Relaxed structures from a DFT study of one impact of a neutral 15 eV Ar atom on GaN(0001), with three Cl for every four top Ga atoms; incident along the normal, aimed at a point 0.1 Å from the middle of the widest gap between the top atoms, on a line that passes 0.89 Å from Ga 0.1 Å below the top and 0.96 Å from N 0.7 Å below the top

They can include metastable forms, forms that only their symmetry keeps from distorting, and reference structures, such as a clean host or a free molecule. Many lattices were held, and may come from another functional. Learned potentials proposed many of the starting structures, and made any amorphous part.

A slab after an impact (9 Cl, 72 Ga, 9 H and 72 N atoms), relaxed in r2SCAN with the first 33 atoms held:
162
Lattice="-5.5028 9.5311 0 -11.0056 0 0 0 0 30.7" pbc="T T F"
H -9.177 0.01 2
H -11.912 1.589 2
H -9.177 3.168 2
H -3.674 3.187 2
H -6.409 4.766 2
H -3.674 6.345 2
H -9.177 6.364 2
H -11.912 7.943 2
H -9.177 9.522 2
N -3.667 0.003 3.02
N -6.42 1.589 2.954
N -0.921 1.589 3.02
N -9.17 3.18 3.02
N -3.667 3.174 3.02
N -11.923 4.766 2.954
N -6.423 4.766 3.02
N -14.672 6.357 3.02
N -9.17 6.351 3.02
N -11.926 7.943 3.02
N -6.42 7.943 2.954
N -14.672 9.528 3.02
Ga -7.298 0.068 3.603
Ga -10.088 1.589 3.639
Ga -4.665 1.589 3.603
Ga -7.298 3.109 3.603
Ga -12.8 3.245 3.603
Ga -10.167 4.766 3.603
Ga -4.586 4.766 3.639
Ga -12.8 6.286 3.603
Ga -7.298 6.422 3.603
Ga -10.088 7.943 3.639
Ga -4.665 7.943 3.603
Ga -7.298 9.463 3.603
N -1.839 0.007 5.565
N -10.089 1.588 5.565
N -4.578 1.589 5.565
N -7.342 3.184 5.565
N -1.839 3.17 5.565
N -10.081 4.765 5.566
N -4.586 4.765 5.564
N -7.341 6.346 5.565
N -12.845 6.361 5.565
N -15.583 7.943 5.565
N -10.089 7.941 5.566
N -12.845 9.524 5.565
Ga -3.665 0.008 6.224
Ga -6.421 1.589 6.196
Ga -0.926 1.589 6.225
Ga -9.168 3.183 6.226
Ga -3.664 3.17 6.224
Ga -11.924 4.765 6.198
Ga -6.428 4.765 6.225
Ga -9.167 6.345 6.225
Ga -14.671 6.361 6.226
Ga -11.933 7.942 6.225
Ga -6.42 7.942 6.198
Ga -14.671 9.523 6.226
N -9.172 0.002 8.178
N -3.669 0.002 8.176
N -11.92 1.59 8.178
N -6.42 1.589 8.164
N -9.171 3.176 8.178
N -3.668 3.181 8.176
N -11.923 4.767 8.165
N -6.417 4.765 8.177
N -9.17 6.355 8.178
N -3.67 6.354 8.177
N -11.924 7.942 8.178
N -6.418 7.944 8.164
Ga -7.336 0.004 8.822
Ga -10.087 1.589 8.83
Ga -4.588 1.593 8.821
Ga -12.838 3.181 8.825
Ga -7.335 3.176 8.824
Ga -10.092 4.765 8.822
Ga -4.585 4.767 8.831
Ga -12.841 6.35 8.825
Ga -7.332 6.357 8.822
Ga -10.089 7.944 8.82
Ga -4.587 7.943 8.827
Ga -7.334 9.53 8.821
N -7.338 0.001 10.776
N -1.832 0.001 10.773
N -10.086 1.591 10.788
N -4.587 1.601 10.774
N -12.836 3.18 10.778
N -7.337 3.179 10.778
N -10.09 4.766 10.775
N -4.585 4.771 10.787
N -12.849 6.348 10.781
N -7.325 6.353 10.777
N -15.589 7.945 10.783
N -10.089 7.943 10.768
Ga -3.67 0.006 11.402
Ga -6.422 1.59 11.421
Ga -0.92 1.591 11.427
Ga -9.168 3.183 11.431
Ga -3.661 3.187 11.431
Ga -11.921 4.766 11.436
Ga -6.417 4.76 11.44
Ga -9.164 6.355 11.401
Ga -11.927 7.938 11.406
Ga -6.416 7.947 11.428
Ga -14.673 9.53 11.436
Ga -3.674 6.359 11.451
N -3.682 0.024 13.348
N -9.14 6.371 13.348
N -9.16 0.004 13.39
N -6.426 1.588 13.375
N -0.922 1.59 13.38
N -9.169 3.195 13.387
N -3.644 3.205 13.384
N -6.413 4.747 13.394
N -11.909 4.769 13.388
N -3.684 6.372 13.407
N -11.928 7.922 13.356
N -6.414 7.96 13.381
Ga -1.858 0.005 14.018
Ga -10.088 1.598 14.012
Ga -4.587 1.624 14.003
Ga -10.066 4.805 14.019
Ga -12.849 6.342 14.042
Ga -7.306 6.357 14.017
Ga -10.086 7.948 13.964
Ga -12.821 9.514 14.025
Ga -12.82 3.184 14.059
Ga -7.34 3.164 14.057
Ga -4.583 4.772 14.061
Ga -15.599 7.966 14.069
N -10.086 1.609 15.947
N -4.589 1.687 15.939
N -10.079 7.958 15.912
N -1.927 0.019 15.969
N -7.351 3.112 16.042
N -12.761 3.19 16.031
N -4.579 4.783 16.021
N -10.009 4.868 15.975
N -12.879 6.292 15.985
N -7.24 6.353 15.955
N -12.783 9.449 15.979
N -15.622 8.029 16.051
Ga -3.767 0.05 16.57
Ga -9.124 0.071 16.626
Ga -0.9 1.556 16.626
Ga -9.207 3.198 16.62
Ga -9.072 6.455 16.578
Ga -11.881 7.846 16.599
Ga -6.4 1.508 16.69
Ga -3.617 3.223 16.655
Ga -6.41 4.734 16.662
Ga -11.821 4.78 16.71
Ga -3.703 6.396 16.672
Ga -6.476 8.019 16.706
Cl -5.054 0.404 18.495
Cl -10.525 3.561 18.522
Cl -11.518 6.71 18.549
Cl -8.187 7.432 18.498
Cl -0.582 0.391 18.565
Cl -8.308 0.982 18.557
Cl -3.223 3.262 18.799
Cl -6.681 4.382 18.799
Cl -3.972 6.751 18.809
